First-principles data

| compound | space group | system | method | remark | result |
|---|---|---|---|---|---|
| NiSi(010) (clean surface, Pnma indexing, b = shortest axis) | - | N atom (bonded to 2 C and Hf, and to Si of the surface) of intact adsorbed HfCp(NMe2)3, coverage = 0.44/nm2 | r2SCAN ΔSCF on r2SCAN+rVV10 geometries | not checked against measurements; the thin slab distorts; the surface is metastable, as it has a lower form | core-level N 1s binding-energy shift (relative to N bonded to 2 C and Hf in gaseous HfCp(NMe2)3, a mean over 3 such atoms, after adding the adsorbate-free surface's work function) 1.43 eV; initial-state part of the N 1s shift (relative to N bonded to 2 C and Hf in gaseous HfCp(NMe2)3, a mean over 3 such atoms, after adding the adsorbate-free surface's work function) 3.46 eV; final-state (screening) part of the N 1s shift (relative to N bonded to 2 C and Hf in gaseous HfCp(NMe2)3, a mean over 3 such atoms, after adding the adsorbate-free surface's work function) -2.03 eV |
| hydroxylated monoclinic HfO2(-111), with 2.3 terminal OH and 2.3 bridging OH per nm² | - | N atom (in C8H24N4Ta; bonded to 2 C and Ta; one of 3 alike) of the adsorbed product of the step O-H* + Ta(NMe2)5 → O-Ta(NMe2)4* + HNMe2, coverage 0.76 per nm² | HSE06 ΔSCF on r2SCAN+rVV10 geometries | not checked against measurements; the product may have lower forms | core-level N 1s binding-energy shift (relative to N bonded to 2 C and Ta in gaseous Ta(NMe2)5, a mean over 5 such atoms) 0.09 eV |
| baddeleyite (O₂Zr) | - | Hf_Zr–N_O center, charge -1, on the O site with 4 Zr at 2.15 to 2.27 Å, atom: N with 3 Zr at 2.12 to 2.19 Å, 1 Hf at 2.18 Å and 4 O at 2.60 to 2.72 Å, part of the defect | HSE06 ΔSCF on r2SCAN geometries | such values missed their lab check | core-level N 1s binding-energy shift (relative to N on O's site at charge -1) -0.01 eV |
| clean c-TaN(100) with a distorted structure | - | N atom (bonded to H and 2 C, and to Ta of the surface) of intact adsorbed pyrrole, coverage = 0.65/nm2 | PBEsol ΔSCF on r2SCAN+rVV10 geometries | not checked against measurements; the thin slab distorts; the surface is metastable, as it has a lower form; the slab is probably too thin, so it may be 0.4 eV off | core-level N 1s binding-energy shift (relative to N bonded to H and 2 C in gaseous pyrrole, after adding the adsorbate-free surface's work function) -2.67 eV |
| monoclinic HfO₂(001) sandwiched between TaN(001) electrodes | - | N atom (bonded to 3 Ta at 2.06 to 2.68 Å and 2 Hf at 2.10 to 2.15 Å; 0.8 Å from the defect's centre; 1.5 Å into the monoclinic HfO2(001) from the electrode's outer plane) at an O vacancy (1.9 Å into the monoclinic HfO2(001) from the electrode's outer plane) in a stack | r2SCAN ΔSCF | atoms' shifts narrowly missed their lab check; one small model of the interface; the stack has a lower, rebuilt form; atoms move off their sites | core-level N 1s binding-energy shift (relative to the same atom without the defect) -0.84 eV |
| gaseous dimethylamine (HNMe2) | - | N atom (bonded to H and 2 C), free molecule | all-electron r2SCAN ΔSCF on r2SCAN+rVV10 geometries | - | core-level N 1s binding-energy shift (relative to N bonded to 3 H in gaseous NH3) -0.65 eV |
| adsorbate-free Mo (110) facet | - | N atom (in C10H24N3W; bonded to C and W, and to Mo of the surface) of reacted W(NtBu)2(NMe2)2 (split into C10H24N3W (on Mo) and C2H6N (on Mo)), coverage = 0.65/nm2 | RPBE ΔSCF on r2SCAN+rVV10 geometries | not checked against measurements; other products may be lower | core-level N 1s binding-energy shift (relative to N bonded to C and W in gaseous W(NtBu)2(NMe2)2, after adding the adsorbate-free surface's work function) -0.20 eV |
| OH-terminated amorphous InGaZnO₄ (6.9 OH nm⁻²) | - | N atom (in C4H13HfN2O; bonded to 2 C and Hf, and to Ga of the surface) of the adsorbed product of the step O-Hf(NMe2)3* + H2O → O-Hf(NMe2)2(OH)* + HNMe2 (earlier: Hf(NMe2)4 binds at O-H and loses NMe2 as HNMe2), coverage = 0.86/nm2 | r2SCAN ΔSCF on r2SCAN+rVV10 geometries | not checked against measurements; one small patch, and a learned potential made the glass; the surface is metastable, as it has a lower form; the product may have lower forms | core-level N 1s binding-energy shift (relative to N bonded to 2 C and Hf in gaseous Hf(NMe2)4) 0.64 eV; initial-state part of the N 1s shift (relative to N bonded to 2 C and Hf in gaseous Hf(NMe2)4) 1.51 eV; final-state (screening) part of the N 1s shift (relative to N bonded to 2 C and Hf in gaseous Hf(NMe2)4) -0.87 eV |
| adsorbate-free Co (0001) facet | - | N atom (in CH3N; bonded to C, and to 3 Co of the surface) of the adsorbed product of the step NMe2* → NMe* + CH3* (earlier: NMe2 is adsorbed alone), coverage = 1.19/nm2 | r2SCAN ΔSCF on r2SCAN+rVV10 geometries | not checked against measurements; the product may have lower forms | core-level N 1s binding-energy shift (relative to N bonded to H and 2 C in gaseous HNMe2, after adding the adsorbate-free surface's work function) -2.94 eV; initial-state part of the N 1s shift (relative to N bonded to H and 2 C in gaseous HNMe2, after adding the adsorbate-free surface's work function) 1.85 eV; final-state (screening) part of the N 1s shift (relative to N bonded to H and 2 C in gaseous HNMe2, after adding the adsorbate-free surface's work function) -4.79 eV |
| Si₃N₄/GaN (polar faces) | - | N atom (bonded to 1 N at 1.64 Å, 2 Si at 1.78 to 1.82 Å and 1 Ga at 2.06 Å; 2.7 Å from the defect's centre; 1.3 Å into the amorphous Si3N4 from the interface at the Ga face (0001) of GaN) at an N dangling bond (backed by two Si and one Ga) (charge +1; 1.3 Å into the amorphous Si3N4 from the interface at the Ga face (0001) of GaN) in a stack | HSE06 ΔSCF | atoms' shifts narrowly missed their lab check; one small model of the interface; includes a wider rearrangement of the stack; includes this model's interface dipole | core-level N 1s binding-energy shift (relative to the mean line inside the GaN without the defect) 2.05 eV |
| hydroxylated anatase TiO₂(001) at a terminal OH coverage of 4.7 nm⁻² | - | N atom (in C4H13N2Si; bonded to 2 C and Si; accepting an H bond from O) of the adsorbed product of the step O-H* + SiH(NMe2)3 → O-SiH(NMe2)2* + HNMe2, coverage = 0.78/nm2 | PBEsol ΔSCF on r2SCAN+rVV10 geometries | not checked against measurements; the real surface's full reconstruction is left out; the product may have lower forms | core-level N 1s binding-energy shift (relative to N bonded to 2 C and Si in gaseous SiH(NMe2)3) 0.59 eV |
| O-covered Ir(111) (0.25 ML, fcc sites, 2×2) | - | N atom (in C3CoNO4; bonded to O and Co, and to Ir of the surface) of reacted Co(CO)3(NO) (split into C2CoNO3 (on Ir) and CO (on Ir and O)), coverage = 0.98/nm2 | PBEsol ΔSCF on r2SCAN+rVV10 geometries | not checked against measurements; other products may be lower | core-level N 1s binding-energy shift (relative to N bonded to O and Co in gaseous Co(CO)3(NO), after adding the adsorbate-free surface's work function) -2.60 eV |
| Ru(0001) surface with a 1/4 ML p(2×2) oxygen adlayer in hcp hollow sites | - | N atom (bonded to H, C and Si; donating an H bond to O; one of 2 alike) of intact adsorbed SiH2(NHtBu)2, coverage = 0.57/nm2 | RPBE ΔSCF on r2SCAN+rVV10 geometries | not checked against measurements; at best metastable, as a reacted form is lower | core-level N 1s binding-energy shift (relative to N bonded to H, C and Si in gaseous SiH2(NHtBu)2, after adding the adsorbate-free surface's work function) -0.62 eV |
| Si₃N₄/Al₀.₂₅Ga₀.₇₅N (polar faces) | - | N atom (bonded to 1 H at 1.03 Å, 2 Si at 1.84 to 2.10 Å and 1 Ga at 2.03 Å; 3.4 Å from the defect's centre; 1.3 Å into the amorphous Si3N4 from the interface at the metal face (0001) of Al0.25Ga0.75N) at a Ga dangling bond (backed by three N) (charge -1; 0.5 Å into the Al0.25Ga0.75N from the interface at the metal face (0001) of Al0.25Ga0.75N) in a stack | HSE06 ΔSCF | atoms' shifts narrowly missed their lab check; one small model of the interface; the defect has rebonded away from its first site | core-level N 1s binding-energy shift (relative to the same atom without the defect) -1.14 eV |
| pristine Cu₂O(111) | - | N atom (bonded to 2 H and C, and to Cu of the surface) of intact adsorbed aniline, coverage = 0.81/nm2 | PBEsol ΔSCF on r2SCAN+rVV10 geometries | not checked against measurements; another termination may be more stable; the surface is metastable, as it has a lower form; includes a rearrangement of the slab | core-level N 1s binding-energy shift (relative to N bonded to 2 H and C in gaseous aniline) 0.82 eV |
| adsorbate-free Al (111) facet | - | N atom (bonded to N, and to 3 Al of the surface) of intact adsorbed N2O, coverage = 0.91/nm2 | PBEsol ΔSCF on r2SCAN+rVV10 geometries | not checked against measurements; at best metastable, as a reacted form is lower | core-level N 1s binding-energy shift (relative to N bonded to N in gaseous N2O, after adding the adsorbate-free surface's work function) -6.21 eV |
| AlN | - | Ga_Al–Li_Al center, charge -2, atom: N with 2 Al at 1.81 Å, 1 Ga at 1.88 Å and 1 Li at 2.01 Å, 1.9 Å from the defect | PBEsol ΔSCF on r2SCAN geometries | such values missed their lab check | core-level N 1s binding-energy shift (relative to the perfect crystal) -1.89 eV |
| BN | F4̄3m | Be_B–Hᵢ center, charge 0, atom: N with 3 B at 1.53 to 1.54 Å and 1 Be at 1.56 Å, 1.6 Å from the defect | HSE06 ΔSCF on r2SCAN geometries | such values missed their lab check | core-level N 1s binding-energy shift (relative to the perfect crystal) -0.72 eV |
| amorphous Al2O3 between TaN(001) electrodes with 4.8 more O per nm² | - | N atom (bonded to 6 Ta at 2.18 to 2.29 Å; 3.2 Å from the defect's centre; 4.4 Å into the electrode from the electrode's outer plane) at an N vacancy (4.4 Å into the electrode from the electrode's outer plane) in a stack | PBEsol ΔSCF on r2SCAN geometries | atoms' shifts narrowly missed their lab check; one small model of the interface; the stack has a lower, rebuilt form | core-level N 1s binding-energy shift (relative to the same atom without the defect) -0.37 eV; initial-state part of the N 1s shift (relative to the same atom without the defect) -0.32 eV; final-state (screening) part of the N 1s shift (relative to the same atom without the defect) -0.05 eV |
| pseudomorphic Al0.25Ga0.75N on GaN(0001) | - | N atom (bonded to 4 Ga at 1.92 to 1.97 Å; 3.2 Å from the defect's centre; 3.5 Å into the GaN from the interface at the N face (000-1) of GaN) at an N vacancy (charge -1; 3.6 Å into the GaN from the interface at the N face (000-1) of GaN) in a stack | HSE06 ΔSCF | atoms' shifts narrowly missed their lab check; one small model of the interface; the alloy is an ordered stand-in | core-level N 1s binding-energy shift (relative to the mean line inside the GaN without the defect) -0.64 eV |
| OH-terminated amorphous Al₂O₃ (7.2 OH nm⁻²) | - | N atom (in C16H41N4Ta; bonded to 2 C and Ta) of reacted Ta(NtBu)(NEt2)3 (turned into C16H41N4Ta (with H2 from the slab, on O)), coverage = 0.45/nm2 | HSE06 ΔSCF on r2SCAN+rVV10 geometries | not checked against measurements; one small patch, and a learned potential made the glass; the surface is metastable, as it has a lower form; other products may be lower | core-level N 1s binding-energy shift (relative to N bonded to 2 C and Ta in gaseous Ta(NtBu)(NEt2)3) 0.76 eV |
| bare hexagonal La2O3(0001) | - | N atom (bonded to 2 H and C, and to La of the surface; donating 2 H bonds to O) of intact adsorbed aniline, coverage 0.83 per nm² | PBEsol ΔSCF on r2SCAN+rVV10 geometries | not checked against measurements; a little less sure, as it converged slowly | core-level N 1s binding-energy shift (relative to N bonded to 2 H and C in gaseous aniline) -1.25 eV |
| α-quartz SiO₂(101̄0) with 7.6 vicinal silanols per nm² | - | N atom (in C2H8N, which has no bond to the surface; bonded to 2 H and 2 C; donating 2 H bonds to O) of reacted HNMe2 (turned into C2H8N (with H from the slab, with no bond to the surface)), coverage = 0.76/nm2 | r2SCAN ΔSCF on r2SCAN+rVV10 geometries | not checked against measurements; other products may be lower | core-level N 1s binding-energy shift (relative to N bonded to H and 2 C in gaseous HNMe2) 2.22 eV; initial-state part of the N 1s shift (relative to N bonded to H and 2 C in gaseous HNMe2) 3.22 eV; final-state (screening) part of the N 1s shift (relative to N bonded to H and 2 C in gaseous HNMe2) -1.00 eV |
| clean β-Ga₂O₃(010) slab | - | N atom (bonded to 2 C and Hf, and to Ga of the surface; N-C 1.49 to 1.50 Å, N-Hf 2.22 Å, N-surface Ga 2.02 Å) of intact adsorbed Hf(NMe2)4, coverage = 0.73/nm2 | PBEsol ΔSCF on r2SCAN+rVV10 geometries | not checked against measurements; the surface is metastable, as it has a lower form; partly dissociated, with a bond stretched by over 18%; a bond of the surface opens | core-level N 1s binding-energy shift (relative to N bonded to 2 C and Hf in gaseous Hf(NMe2)4) 1.85 eV |
| 4H-SiC | P63mc | N on C's site next to N on C's site, 4H polytype, charge 0, on the C site with 4 Si at 1.89 Å and the C site with 4 Si at 1.88 to 1.90 Å, atom: N with 3 Si at 1.79 to 1.80 Å, part of the defect | PBEsol ΔSCF on r2SCAN geometries | such values missed their lab check | core-level N 1s binding-energy shift (relative to N on C's site at charge +1) -1.60 eV |
| Al2O3 on GaN(0001) | - | N atom (bonded to 3 Ga at 1.83 to 1.84 Å; 2.1 Å from the defect's centre; 4.2 Å into the GaN from the interface at the Ga face (0001) of GaN) at a Ga vacancy (charge -3; 3.4 Å into the GaN from the interface at the Ga face (0001) of GaN) in a stack | HSE06 ΔSCF | atoms' shifts narrowly missed their lab check; one small model of the interface; the glass has partly ordered; includes a wider rearrangement of the stack | core-level N 1s binding-energy shift (relative to the same atom without the defect) -2.53 eV |
| Si₃N₄ on (001) silicon | - | N atom (bonded to 3 Si at 1.71 to 1.83 Å; 3.1 Å from the defect's centre; 0.4 Å into the Si from the interface) at an N vacancy with added 2 F (charge +1; 0.2 Å into the Si from the interface) in a stack | PBEsol ΔSCF on HSE06 geometries | atoms' shifts narrowly missed their lab check; one small model of the interface | core-level N 1s binding-energy shift (relative to the same atom without the defect) 0.43 eV; initial-state part of the N 1s shift (relative to the same atom without the defect) 0.58 eV; final-state (screening) part of the N 1s shift (relative to the same atom without the defect) -0.15 eV |
| OH- and H-passivated Si(100)-2×1 (one of each per dimer, OH lining one side of the row and H the other) | - | N atom (in a molecule with no bond to the surface; bonded to H and 2 C; accepting an H bond from O, donating an H bond to O) of intact adsorbed HNMe2, coverage = 0.85/nm2 | PBEsol ΔSCF on r2SCAN+rVV10 geometries | not checked against measurements; the surface is metastable, as it has a lower form | core-level N 1s binding-energy shift (relative to N bonded to H and 2 C in gaseous HNMe2) -0.66 eV |
| GaN | - | Sc_Ga–V_N center, charge +1, atom: N with 3 Ga at 1.95 Å and 1 Sc at 2.06 Å, 2.1 Å from the defect | PBEsol ΔSCF on r2SCAN geometries | such values missed their lab check | core-level N 1s binding-energy shift (relative to the perfect crystal) 0.07 eV |
| pristine InP(110) | - | N atom (bonded to 2 C and Si) of intact adsorbed SiMe2(NMe2)2, coverage = 0.68/nm2 | PBEsol ΔSCF on r2SCAN+rVV10 geometries | not checked against measurements | core-level N 1s binding-energy shift (relative to N bonded to 2 C and Si in gaseous SiMe2(NMe2)2) 0.01 eV |
| orthorhombic Hf₀.₅Zr₀.₅O₂ slab between the (111) surfaces of two TiN electrodes, with a further 5.6 O atoms per square nanometre | - | N atom (bonded to 6 Ti at 2.13 to 2.17 Å; 3.0 Å from the defect's centre; 3.5 Å into the electrode from the electrode's outer plane that the polarization points away from) at an N vacancy (3.5 Å into the electrode from the electrode's outer plane that the polarization points towards) in a stack | r2SCAN ΔSCF | atoms' shifts narrowly missed their lab check; one small model of the interface; the oxide has a head-to-head domain wall | core-level N 1s binding-energy shift (relative to the same atom without the defect) 0.08 eV |
| β-Si₃N₄(0001) slab terminated by 6.0 NH₂ and 6.0 NH per square nanometer of surface | - | N atom (in Cl4H3N2Si2; bonded to H, N and Si; accepting an H bond from N) of the adsorbed product of the step N-Si(SiCl3)Cl2* + N2H4 → N-Si(SiCl3)Cl(NHNH2)* + HCl (earlier: Si2Cl6 binds at N-H and loses Cl as HCl; SiCl3 = trichlorosilyl), coverage = 0.67/nm2 | r2SCAN ΔSCF on r2SCAN+rVV10 geometries | not checked against measurements; the product may have lower forms | core-level N 1s binding-energy shift (relative to N bonded to 2 H and N in gaseous N2H4) -2.16 eV; initial-state part of the N 1s shift (relative to N bonded to 2 H and N in gaseous N2H4) 0.00 eV; final-state (screening) part of the N 1s shift (relative to N bonded to 2 H and N in gaseous N2H4) -2.16 eV |